crystal  system  functional  remark  result
reaction of H3O⁺(aq) with the GeO2 model cluster Ge(OH)3-OGe(OH)3 that hydrolyzes the Ge–O bond  3 further explicit waters, etchant at 1 mol/L, associative path  PBE0-D3(BJ)/SMD//B3LYP-D4  this method missed its lab check; probably too high, as the hydronium must stay beside the bond  Gibbs free energy of activation ΔG‡ at 25 °C for the greatest climb from the reactants or any previously reached minimum 52.9 kJ/mol; log10 of the Eyring rate constant per bond (s⁻¹) at 25 °C and 1 M etchant 3.5
the aqueous oxidation of the In-As bond of In(OH)2(H2O)-AsH2 (a cluster model of InAs) by Br2  3 further explicit waters, etchant at 1 mol/L, an alternative to the lowest path found, multistep oxidation  PBE0-D3(BJ)/SMD//B3LYP-D4  this method missed its lab check; rough, as a constrained structure stands in for a saddle; the metal has fewer neighbors than in many solids, so may react far more easily than its film; the metal may hold too few waters; ωB97M-V's barriers on metals are below measured ones  Gibbs free energy of activation ΔG‡ at 25 °C for the greatest climb from the reactants or any previously reached minimum 18.3 kJ/mol
aqueous cleavage of the Si-O bond of Si(OSi(OH)3)F2-OSi(OH)3 (a cluster model of SiO2) by F⁻  3 further explicit waters, etchant at 1 mol/L, associative path  r2SCAN-D4/SMD//B3LYP-D4  this method missed its lab check  Gibbs free energy of activation ΔG‡ at 25 °C for the greatest climb from the reactants or any previously reached minimum 43.5 kJ/mol; log10 of the Eyring rate constant per bond (s⁻¹) at 25 °C and 1 M etchant 5.2
aqueous cleavage of the Si-N bond of Si(NH2)2-NH in the ring Si(NH2)2NH(SiH2NH)2 (a cluster model of silicon nitride) by F⁻  3 further explicit waters, etchant at 1 mol/L, associative path  LC-ωPBE-D3(BJ)/SMD//B3LYP-D4  this method missed its lab check; ωB97M-V's Si-N barriers are far below those from measured etch rates  Gibbs free energy of activation ΔG‡ at 25 °C for the greatest climb from the reactants or any previously reached minimum 83.4 kJ/mol; log10 of the Eyring rate constant per bond (s⁻¹) at 25 °C and 1 M etchant -1.8
acid hydrolysis of the Si–N bond in the silicon nitride cluster model Si(NHSiH3)F2-NHSiH3 by H3O⁺ in aqueous solution  3 further explicit waters, etchant at 1 mol/L, associative path  ωB97M-V/C-PCM//B3LYP-D4  this method missed its lab check; ωB97M-V's Si-N barriers are far below those from measured etch rates  Gibbs free energy of activation ΔG‡ at 25 °C for the greatest climb from the reactants or any previously reached minimum 53.4 kJ/mol; log10 of the Eyring rate constant per bond (s⁻¹) at 25 °C and 1 M etchant 3.4
B-O bond-breaking reaction in wet etching of borosilicate glass (modeled as a B(OH)2-OSi(OH)3 cluster) by aqueous NH3  3 further explicit waters, etchant at 1 mol/L, an alternative to the lowest path found, associative path  PBE0-D3(BJ)/SMD//B3LYP-D4  this method missed its lab check  Gibbs free energy of activation ΔG‡ at 25 °C for the greatest climb from the reactants or any previously reached minimum 96.3 kJ/mol
breaking of the Zr-O bond in a cluster model of ZrO2, Zr(OH)2F-OZr(OH)3, on reaction with F⁻ in the aqueous phase  3 further explicit waters, etchant at 1 mol/L, an alternative to the lowest path found, a path on which the metal first binds the new group  r2SCAN-D4/SMD//B3LYP-D4  this method missed its lab check; the metal has fewer neighbors than in many solids, so may react far more easily than its film; the metal may hold too few waters; ωB97M-V's barriers on metals are below measured ones; forms with a further bridge, which can be much lower, were left out  Gibbs free energy of activation ΔG‡ at 25 °C for the greatest climb from the reactants or any previously reached minimum 52.8 kJ/mol
the aqueous cleavage of the Si-N bond of Si(NH2)F2-N(SiH3)2 (a cluster model of silicon nitride) by HF with H3O⁺  3 further explicit waters, etchant at 1 mol/L, its parts already together, an alternative to the lowest path found, associative path  LC-ωPBE-D3(BJ)/SMD//B3LYP-D4  this method missed its lab check; ωB97M-V's Si-N barriers are far below those from measured etch rates  Gibbs free energy of activation ΔG‡ at 25 °C for the greatest climb from the reactants or any previously reached minimum 36.8 kJ/mol